First-principles data

| Crystal | Symmetry | Theory | Maximum local magnetic moment [μB] | Magnetic polarization J [T] | Magnetic energy difference ΔE = E_other − EFM (lowest-energy other order) [meV per magnetic atom] |
|---|---|---|---|---|---|
| Mn9Zn9N17 | P3m1 | DFT (r2SCAN) | 2.93 | 0.66 | -23 |